Computed values

PtBi2 (space group P31m), r2SCAN structure by LAK (remark: without dispersion, so weakly bound layers or chains may lie too far apart) -> Sharvin conductance per unit area through the (0001) plane 0.273 ×10¹⁵ S/m², Sharvin conductance per unit area through the (10-10) plane 0.235 ×10¹⁵ S/m², Sharvin conductance per unit area through the (11-20) plane 0.241 ×10¹⁵ S/m², Sharvin conductance per unit area through the (10-11) plane 0.269 ×10¹⁵ S/m²
rubidium (space group Im-3m), DFT-r2SCAN optimised crystal structure by LAK -> Sharvin conductance per unit area through the (001) plane 0.285 ×10¹⁵ S/m², Sharvin conductance per unit area through the (110) plane 0.283 ×10¹⁵ S/m², Sharvin conductance per unit area through the (111) plane 0.284 ×10¹⁵ S/m²
cubic Laves phase ZrMo2 by HSE06 (remark: not checked against measurements) -> Sharvin conductance per unit area through the (001) plane 0.576 ×10¹⁵ S/m², Sharvin conductance per unit area through the (110) plane 0.583 ×10¹⁵ S/m², Sharvin conductance per unit area through the (111) plane 0.571 ×10¹⁵ S/m², ⟨G/A⟩ in the ballistic limit, averaged over all plane normals 0.581 ×10¹⁵ S/m²
PbNb3S6 (space group P63/mcm), DFT-r2SCAN optimised crystal structure by HSE06 -> Sharvin conductance per unit area through the (0001) plane 0.0447 ×10¹⁵ S/m², Sharvin conductance per unit area through the (10-10) plane 0.241 ×10¹⁵ S/m², Sharvin conductance per unit area through the (11-20) plane 0.242 ×10¹⁵ S/m², Sharvin conductance per unit area through the (10-11) plane 0.229 ×10¹⁵ S/m²
Pt2Ga (space group Pmma), crystal structure from r²SCAN, cell edges b, c, a in order of increasing length by PBEsol -> Sharvin conductance per unit area through the (001) plane 0.0980 ×10¹⁵ S/m², Sharvin conductance per unit area through the (100) plane 0.123 ×10¹⁵ S/m², Sharvin conductance per unit area through the (010) plane 0.154 ×10¹⁵ S/m², Sharvin conductance per unit area through the (110) plane 0.156 ×10¹⁵ S/m², Sharvin conductance per unit area through the (101) plane 0.105 ×10¹⁵ S/m², Sharvin conductance per unit area through the (011) plane 0.146 ×10¹⁵ S/m²
titanium monophosphide (space group P63/mmc), DFT-r2SCAN optimised crystal structure by r2SCAN -> Sharvin conductance per unit area through the (0001) plane 0.272 ×10¹⁵ S/m², Sharvin conductance per unit area through the (10-10) plane 0.355 ×10¹⁵ S/m², Sharvin conductance per unit area through the (11-20) plane 0.366 ×10¹⁵ S/m², Sharvin conductance per unit area through the (10-11) plane 0.353 ×10¹⁵ S/m²
CsRu2As2 (space group I4/mmm), r2SCAN structure by r2SCAN -> Sharvin conductance per unit area through the (001) plane 0.131 ×10¹⁵ S/m², Sharvin conductance per unit area through the (100) plane 0.403 ×10¹⁵ S/m², Sharvin conductance per unit area through the (110) plane 0.410 ×10¹⁵ S/m², Sharvin conductance per unit area through the (101) plane 0.396 ×10¹⁵ S/m², Sharvin conductance per unit area through the (111) plane 0.408 ×10¹⁵ S/m²
Pd2Tl (space group Pnma), r2SCAN-relaxed structure, b < a < c by LAK -> Sharvin conductance per unit area through the (001) plane 0.598 ×10¹⁵ S/m², Sharvin conductance per unit area through the (100) plane 0.337 ×10¹⁵ S/m², Sharvin conductance per unit area through the (010) plane 0.516 ×10¹⁵ S/m², Sharvin conductance per unit area through the (110) plane 0.469 ×10¹⁵ S/m², Sharvin conductance per unit area through the (101) plane 0.436 ×10¹⁵ S/m², Sharvin conductance per unit area through the (011) plane 0.579 ×10¹⁵ S/m²